First-principles data

We ran optB88-vdW//r2SCAN+rVV10 on the reaction [CHO2]* + HfCp(NMe2)3 → NMe2* + [CHO2]Hf(C5H5)(NMe2)2* (HfCp(NMe2)3 = (cyclopentadienyl)tris(dimethylamido)hafnium) at a full inhibitor layer of HCOOH (bound by HCOOH → CHO2* + ½ H2; 6.7 per nm²) on bare Cu(111) (1.48 nm² cell) (remark: not checked against measurements; a surface atom is drawn up, over an unknown barrier) and found that its energy of the adsorbed products relative to the separated reactants is -0.47 eV. When TiBr4/Si(100)-(2×1) with OH and H on opposite ends of each dimer and every OH on the same side of the row (coverage 0.85 per nm², intact) is calculated with r2SCAN+rVV10 (remark: not checked against measurements), the adsorption energy, defined as E(adsorbate/surface) − E(surface) − E(free adsorbate) is -0.86 eV. We ran PBEsol ΔSCF on r2SCAN geometries on an O–Zr defect pair (O_{i}–Zr_{Hf}) in monoclinic HfO2 in P21/c (charge 0, on the O site with 3 Hf at 2.04 to 2.14 Å, atom: Hf with 8 O at 2.05 to 2.43 Å, 2.4 Å from the defect) (remark: such values missed their lab check, which had only other elements; the frozen core may make Hf's shifts 10 to 20% too large) and found that its Hf 4f XPS chemical shift relative to the defect-free host is 0.20 eV. We ran r2SCAN+rVV10 on wurtzite-structure Al0.67Sc0.33N with 8.33% of its cation sites occupied by Y ((0001) film at +1% biaxial strain, one quasi-random Al28Sc16Y4N48 cell) and found that its mean in-plane Born effective charge of Al (plane normal to c) is 2.67 e, its average Born effective charge of Al, ∥ c is 2.77 e, its mean in-plane Born effective charge of Sc (plane normal to c) is 3.00 e, its average Born effective charge of Sc, ∥ c is 3.31 e, its mean in-plane Born effective charge of Y (plane normal to c) is 3.19 e and its average Born effective charge of Y, ∥ c is 3.40 e. When tetraisopropoxohafnium adsorbed on a full inhibitor layer of aniline (bound by aniline → C6H6N* + ½ H2; 1.9 per nm²), less one molecule per cell, on clean ruthenium (0001) surface (1.57 nm² cell) is calculated with transition-state theory on rev-vdW-DF2//r2SCAN+rVV10 (remark: not checked against measurements; with estimated vibrations), the Arrhenius activation energy E_a,des for desorption of the intact molecule, T = 250 °C is 2.20 eV, the log10 of the rate coefficient for molecular desorption in s⁻¹ at 150 °C is -4.7, the log10 of the rate coefficient for molecular desorption in s⁻¹ at 250 °C is 0.4 and the log10 of the rate coefficient for molecular desorption in s⁻¹ at 350 °C is 3.7. When gaseous AlH2(OH2)⁺ (singlet, cation of: aquadihydridoaluminium) is calculated with ωB97X-D3(BJ), the distance from central Al to ligand H is 1.550 Å, the Al-O internuclear distance is 1.885 Å, the θ(H–Al–H) is 148 ° and the θ(H–Al–O) is 106 °. When an In atom (bonded to 6 O; 3.37 Å from the defect) at interstitial H (charge -1; as H on metal; nearest metals Ga at 1.6 Å, Zn at 2.0 Å, In at 2.7 Å, Zn at 3.0 Å and Zn at 3.3 Å) in amorphous In-Ga-Zn oxide (In:Ga:Zn = 4:2:3) is calculated with r2SCAN (remark: not checked against measurements; a learned potential made the glass; usually not the lowest form at this charge; without the cell's charged background, about 0.2 eV higher per unit of positive charge; with the core hole its sign may differ), the initial-state In 1s core-level binding energy shift relative to the In average in the defect-free film is -0.01 eV and the In 1s binding energy shift without final-state effects, relative to the same atom in the absence of the defect is -0.07 eV. When an O atom (neighbours In at 2.13 Å (which has 7 O), In at 2.14 Å (5 O), In at 2.16 Å (6 O), In at 2.32 Å (6 O)) in amorphous ternary oxide containing indium and gallium in a mole ratio of 3 to 1 (defect-free, quenched sample 1) is calculated with r2SCAN ΔSCF (remark: not checked against measurements; a learned potential made the glass), the O 1s chemical shift in binding energy, referenced to the average of all O sites in the defect-free film is -0.25 eV. When N substituting for O in beta-Ga2O3 (on the 4i site with 3 Ga neighbours at a mean 1.87 Å) is calculated with HSE06 (remark: not checked against measurements), the emission linewidth at 300 K for hole capture by the -1 charge state is 0.66 eV. We ran rev-vdW-DF2 on an ordered monolayer of the aminosilane C16H21NSi (O-H* + R-SiMe2(NMe2) → O-SiMe2R* + HNMe2, R = biphenyl-4-yl) on hydroxylated α-Al2O3(0001), with 15.3 bridging OH per nm² (2.56 molecules per nm², 2 per cell) (remark: this kind of calculation missed its lab check; such changes were mostly too negative) and found that its ΔWF upon coating (vacuum-level offset, band bending not included) is 0.35 eV. When EtSH adsorbed on Si0.5Ge0.5(100)-(2×1), with one H on each dimer atom (coverage 0.82 per nm², intact) is calculated with r2SCAN+rVV10 (remark: one random arrangement of the alloy), the minimum non-bonding separation of adsorbate S from surface H is 2.87 Å. When HfO2 (polar orthorhombic, No. 29) doped with Al on 12.5% of cation sites and F on 6.25% of anion sites (stress-free, one quasi-random Hf28Al4O60F4 cell, single domain, axis 1 the long one and 3 along the polarization as counted from fluorite) is calculated with r2SCAN+rVV10 (remark: not checked against measurements; a more distorted form of the stress-free polar phase is lower), the e33 is -1.67 C/m², the e31 is -3.15 C/m², the e32 is -1.96 C/m², the e15 is -0.58 C/m² and the e24 is 0.45 C/m². When the band of the rock of CH2 bonded to C and Si (mixed with the rock of CH3 bonded to C; one mode per cell) at the reacting site after the step O-H* + Si(nPr)Cl3 → O-Si(nPr)Cl2* + HCl on amorphous SiO2 with 4.1 OH per nm² (1.5 nm² cell) is calculated with r2SCAN+rVV10 (remark: such values missed their lab check in r2SCAN+rVV10; one small patch, and a learned potential made the glass; the product may have lower forms), the harmonic wavenumber is 813 cm⁻¹. When the scission of the silicon–oxygen bond in SiF3-OGe(OH)3 (a molecular model for the oxide of SiGe) by H3PO4 in water (3 further explicit waters, etchant at 1 mol/L, associative path) is calculated with LC-ωPBE-D3(BJ)/SMD//B3LYP-D4 (remark: this method missed its lab check), the free energy of activation ΔG_act (25 °C, max. rise from reactants or any prior minimum) is 34.0 kJ mol⁻¹ and the log10(k_Eyring/s⁻¹) per bond at 25 °C with 1 mol/L etchant is 6.8. We ran r2SCAN-D4//ωB97X-D3(BJ) on the gas-phase dissociative electron attachment e⁻ + HfEtCl → HfCl⁻ + C2H5 (remark: not checked against measurements; the spin-orbit correction may lower a closed shell slightly too much) and found that its thermochemical threshold at 0 K is 2.30 eV. We ran LAK on r2SCAN geometries on a Zn atom (bonded to 5 O; 2.40 Å from the defect) at interstitial H (charge -1; as a hydroxyl; nearest metals Zn at 2.4 Å, Ga at 2.4 Å, Ga at 2.8 Å, Ga at 3.4 Å and Ga at 3.6 Å) in melt-quenched amorphous InGaZnO4 (quench rate 270 K/ps) (remark: such values missed their lab check; a learned potential made the glass; metals trap two of the electrons, and in HSE06 such forms are almost never as stable as charge +1; includes a lasting rearrangement of the glass) and found that its ⁶⁷Zn quadrupole coupling constant (C_Q) is 8.1 MHz.